DFT results

Formula; Symmetry; Case; Theory; Remark; Result
monoclinic Ba3Au4Cu2; C2/m; -; PBEsol; without LO-TO splitting; top optical phonon 166 cm-1
SrHgAs2O7; P-1; -; GW (G₀W₀@r²SCAN); -; "theoretical widest gap near the Fermi level 3.607 eV; theoretical gap between filled and empty levels 3.607 eV"
orthorhombic Zr5Rh2Pt; Fmmm; neutral Pt_{Zr} center (15-fold site), 32-atom host supercell; r²SCAN; -; "mean outward shift of the defect site's first shell of neighbours -0.021 Å; largest shift of a host atom 0.486 Å"
tetragonal BaAu2O2; I41/amd; neutral Vac_{Au} center, 30-atom supercell, referenced to the pure elements; SevenNet-l3i5 (machine-learned potential); -; defect formation energy -0.09 eV